Calculations on intermetallic PdSn2 (I4/mcm) with r2SCAN yield a mass density of 9.04 g/cm3, a signed distance to the hull of all other phases (positive above) of 71 meV/atom, a cohesive energy of 3.81 eV atom⁻¹ and a DOS at EF of 0.41 per eV per atom.
As measured, CuFeO2 (delafossite, R-3m) has a density of 5.52 g/cm³ (synthetic). With r2SCAN+U, we obtain for 2H-CuFeO2 (P63/mmc) a mass density of 5.50 g/cm3 and a signed distance to the hull of all other phases (positive above) of 10 meV/atom.
Calculations on Mg2Ni3P (magnesium nickel phosphide) (R-3m) with PBE yield a mass density of 5.44 g/cm3, a signed distance to the hull of all other phases (positive above) of -41 meV/atom, a cohesive energy of 3.95 eV atom⁻¹ and a DOS at EF of 0.59 per eV per atom.
With r2SCAN+rVV10, we obtain for InSiI5 (P2_1/m) a mass density of 4.34 g/cm3, a signed distance to the hull of all other phases (positive above) of 38 meV/atom and a cohesive energy of 2.57 eV atom⁻¹.
Calculations on NaMnO3 (sodium manganese oxide) (R-3) with r2SCAN+U yield a mass density of 3.74 g/cm3, a signed distance to the hull of all other phases (positive above) of 161 meV/atom and a DOS at EF of 0.46 per eV per atom.
With r2SCAN, we obtain for Ca2TiReO6 (calcium titanium rhenium oxide) (P2_1/c) a mass density of 5.96 g/cm3.
With r2SCAN+U, we obtain for Mn2OF3 (Cmcm) a mass density of 4.24 g/cm3 and a signed distance to the hull of all other phases (positive above) of 33 meV/atom.
Calculations on UW2C2 (uranium tungsten carbide) (P-3m1) with r2SCAN yield a mass density of 15.95 g/cm3, a signed distance to the hull of all other phases (positive above) of 107 meV/atom, a cohesive energy of 7.52 eV atom⁻¹ and a DOS at EF of 0.53 per eV per atom.